Simulation summary

MnFe (No. 59), (011) facet by DFT-r2SCAN -> surface energy γ 2.0 J m-2
SmAgUO$_{5}$ (No. 14) by DFT-r2SCAN -> volume 15 Å³/atom